DFT results

r2SCAN molecular dynamics run on Si(111), with one CH3 on each top Si atom, recoil ejection of H from the surface, kick along the outward normal to the H atom, which has 1 H-C bond to the surface and is outermost, 1.15 nm² cell at 0 K, one trajectory after a recoil of 5.272 eV finished: sphere-integrated magnetic moment on the H after 1.75 fs = 0.00 μ_B, sphere-integrated magnetic moment on the H after 3.84 fs = 0.00 μ_B, sphere-integrated magnetic moment on the H after 6.77 fs = 0.24 μ_B, sphere-integrated magnetic moment on the H after 13.08 fs = 0.34 μ_B, sphere-integrated magnetic moment on the H after 27.53 fs = 0.38 μ_B
transition-state theory on ωB97M-V//r2SCAN+rVV10 run on a-Al2O3 (7.2 OH/nm²), reaction Mo(CO)6 → Mo(CO)5* + CO at a full inhibitor layer of aniline (bound by aniline + OH* → C6H6N* + H2O; 4.5 per nm²), 1.11 nm² surface unit cell, gas-phase pressure of 10 Pa (remark: not checked against measurements; from a constrained structure, not a true saddle; one patch of a glass that a learned potential made; the slab has a lower form; with estimated vibrations) finished: log10 k_fwd (k_fwd in s⁻¹, adsorbed reactant) at 250 °C = -61.6
ωB97M-V/SMD//B3LYP-D4 run on the first intermediate in the aqueous cleavage of the Zr-N bond of ZrF3-NHZr(OH)3 (a cluster model of the oxidised surface of a nitride of Zr) by HF2⁻, 3 further explicit waters, etchant at 1 mol/L, a path on which the metal first binds the new group; at this point: with the bond whole and a new group other than water on the metal finished: bond order (Wiberg) of the Zr–N linkage to the departing fragment = 0.40, q_IAO(central Zr) = 1.84 e, IAO charge on the leaving N = -0.98 e, WBI of the newly formed Zr–O bond = 0.62
r2SCAN+rVV10 run on hydroxylated m-HfO2(-111) surface (OH coverage: 2.3 nm⁻² terminal, 2.3 nm⁻² bridging), band of the skeletal bend at Hf bonded to F and six O (mixed with the W-O stretch of O bonded to three Hf and W; the highest in wavenumber of 4 such; one mode per cell) at the reacting site after the step O-H* + WF6 → O-WF5* + HF, cell area 1.3 nm² (remark: not checked against measurements; the product may have lower forms) finished: absolute IR intensity A per cell (E-field perpendicular to the surface) = 110 km/mol
LAK on r2SCAN geometries run on amorphous InGaZnO4, O atom (neighbours Ga at 1.88 Å (which has 5 O), Zn at 1.96 Å (4 O), In at 2.18 Å (5 O); 2.68 Å from the defect) at interstitial H (charge -1; as H on metal; nearest metals In at 1.9 Å, In at 1.9 Å, Ga at 2.8 Å, Ga at 2.8 Å and Zn at 3.2 Å) (remark: such values missed their lab check; a learned potential made the glass; usually not the lowest form at this charge; includes a lasting rearrangement of the glass) finished: nuclear quadrupole coupling constant C_Q of ¹⁷O = 3.22 MHz, η_Q = 0.20
B2GP-PLYP-D3(BJ)//ωB97X-D3(BJ) run on electron-impact cracking of SnOF gas to SnO⁺ + F + 2e⁻ (remark: not checked against measurements) finished: thermochemical reaction threshold ΔE(0 K) = 12.53 eV
r²SCAN run on amorphous In-Ga-O with In:Ga = 3:1, O atom (bonded to 2 In and 1 Ga; to 3 In and 1 Ga without the defect; 2.91 Å from the defect) at an O vacancy (charge +2; the missing O was bonded to 3 In; nearest metals In at 2.3 Å, In at 2.4 Å, In at 2.5 Å, In at 2.8 Å and Ga at 3.7 Å) (remark: not checked against measurements; a learned potential made the glass; without the cell's charged background, about 0.2 eV higher per unit of positive charge; with the core hole its sign may differ) finished: initial-state O 1s binding energy relative to the average for oxygen in the defect-free film = -0.11 eV, defect-induced initial-state shift in the O 1s binding energy of the same atom = 0.24 eV
HSE run on tungstia (WO3) (P21/c, no. 14), interstitial Cu (remark: a lower state may be missing; less sure for a partly filled d or f shell; the host's gap is unsure; this method missed its lab check) finished: E(2+/3+) - E_VBM = 1.42 eV, E_CBM - E(2+/3+) = 1.69 eV, E(+/2+) - E_VBM = 2.12 eV, E_CBM - E(+/2+) = 0.99 eV
binary-encounter-Bethe (BEB) theory on Hartree-Fock orbitals with an ωB97M-V threshold run on gaseous TiCl3(NH3), name: amminetrichlorotitanium (remark: not checked against measurements; its ionization threshold is unsure; Hartree-Fock's electronic state may differ from DFT's) finished: maximum total ionisation cross section by electron impact = 15.4 Å², electron ionization (EI) cross-section peak energy = 72 eV
RPBE//rev-vdW-DF2 run on reaction CCHC(C)CHO* + O* → CCHC(C)CO* + OH* on the Ru(10-11) surface (remark: not checked against measurements) finished: reaction energy with each species adsorbed separately = 0.66 eV
harmonic transition-state theory on rev-vdW-DF2 run on reaction SiI4* → SiI3* + I* on Si-terminated ZrSi2(021) (axes c < a < b) (remark: this method missed its lab check on barriers; the barrier may be far too high, as the path may not begin at the reactant's lowest pose; it probably has a faster way to split; no saddle, as the path falls straight to the products) finished: 200 °C forward rate constant, log10(k/s⁻¹) = 5.8, 300 °C forward rate constant, log10(k/s⁻¹) = 7.0, 400 °C forward rate constant, log10(k/s⁻¹) = 7.9, common logarithm of the rate constant of the back reaction in s⁻¹ per site, at 300 °C and unit coverages = -3.2, log10 of the reactive uptake coefficient per gas-surface collision at T = 300 °C = 0.0
r2SCAN-D4//PBE0-D3(BJ) run on gas-phase reaction RhF2 → RhF + F (remark: not checked against measurements; spin-orbit coupling is treated only roughly; the program warned about an electronic state) finished: ΔH_diss(298 K) of the bond = 451.4 kJ mol⁻¹
optB88-vdW//rev-vdW-DF2 run on Br loss from SiHBr2* to give SiHBr* and Br* on the Si-terminated (210) facet of TiSi (axis convention b < c < a) (remark: not checked against measurements) finished: reaction energy with each species adsorbed separately = -0.09 eV
detailed balance with unit sticking on r2SCAN+rVV10//rev-vdW-DF2 run on SiH4 on the (0001) surface of cobalt (remark: the same calculation in rev-vdW-DF2 missed its lab check on binding energies; some starts fell apart, so it may be short-lived) finished: log10 of the thermal desorption rate constant k_des in s⁻¹ at 200 °C = -7.0, log10 of the thermal desorption rate constant k_des in s⁻¹ at 300 °C = -3.2, log10 of the thermal desorption rate constant k_des in s⁻¹ at 400 °C = -0.6
HSE run on an O vacancy with added N near the interface of amorphous Al2O3 on amorphous In3GaZn2O8, 5.2 Å into the amorphous Al2O3 from interface 1 (remark: one site in one model; a nearby site is lower; a lower state of another sort isn't counted; a lower structure may be missing; not checked against measurements) finished: N binding energy with E_F at the valence band edge of a-In3GaZn2O8 (free-atom reference, positive = bound) = 0.77 eV, dissociation energy for release of a free N atom, E_F at midgap of a-In3GaZn2O8 = 1.90 eV, energy gain on capture of a free N atom (positive if bound), Fermi level at the a-In3GaZn2O8 conduction band minimum = 4.07 eV
harmonic transition-state theory on RPBE//rev-vdW-DF2 run on dissociation of Cl from adsorbed SiCl3OC(CH3)(CHC(CH3)(O)), leaving SiCl2OC(CH3)(CHC(CH3)(O))* with Cl* also adsorbed, on the Si-terminated (111) facet of CoSi2 (remark: a lower, chelated state may have been missed; the reactant is unbound in this method, so this means little) finished: 200 °C forward rate constant, log10(k/s⁻¹) = -1.4, 300 °C forward rate constant, log10(k/s⁻¹) = 1.1, 400 °C forward rate constant, log10(k/s⁻¹) = 2.8